DFT results

According to DFT (PBEsol), a CoHf2N2(001) slab (space group I4/mmm, tetragonal) (17.4 Å slab) has a surface energy γ of 1.69 J/m2. At the r2SCAN+SOC level, a Mo3Nb2W6(110) slab (space group C2/m, monoclinic) (8.8 Å slab) (remark: doubtful: it includes the strain energy of another functional's geometry) shows a surface energy γ of 3.36 J/m2. According to PET-OMat-S (machine-learned potential), a L12 Al3Tm(111) slab (7.2 Å slab) has a surface energy γ of 1.06 J/m2. At the HSE06 hybrid DFT level, the (010) surface of Pb3SeTe2 (space group C2/c) (13.4 Å film) (remark: doubtful: it includes the strain energy of another functional's geometry) shows a surface energy γ of 0.25 J/m2. According to DFT (PBEsol), a CuNbTe2(010) slab (space group P2_1/m, monoclinic) (5.7 Å slab) has a surface energy γ of 0.65 J/m2. According to HSE06 hybrid DFT, the (110) surface of Ta2Ni3 (space group P4/nmm) (6.6 Å film) (remark: doubtful: it includes the strain energy of another functional's geometry) has a surface energy γ of 2.45 J/m2. According to PET-OMAD-S (machine-learned potential), a C2N2TaZr3(11-20) slab (space group R-3m, rhombohedral) (4.8 Å slab) has a surface energy γ of 3.34 J/m2. At the MACE-MPA-0 (machine-learned potential) level, the (100) surface of Sr2NiO3Cl (space group P4/nmm) (9.5 Å film) shows a surface energy γ of 0.79 J/m2. According to HSE12, a CdPb2S3(001) slab (space group Cmcm, orthorhombic) (11.7 Å slab) (remark: doubtful: it includes the strain energy of another functional's geometry) has a surface energy γ of 0.10 J/m2. At the MEAM (force field) level, a Co2Pd(10-10) slab (space group P-62m, hexagonal) (15.5 Å slab) shows a surface energy γ of 2.08 J/m2. According to DFT (PBEsol), a Br3CsIn(001) slab (space group P-1, triclinic) (8.7 Å slab) has a surface energy γ of 0.08 J/m2. At the TM level, a CuPt(001) slab (space group I4_1/amd, tetragonal) (3.8 Å slab) (remark: doubtful: it includes the strain energy of another functional's geometry) shows a surface energy γ of 2.37 J/m2.